Computed values

Mg5FeCl12 (C2/m) by r2SCAN+U+rVV10 -> NN Fe–Cl separation 2.49 Å, NN Mg–Cl separation 2.49 Å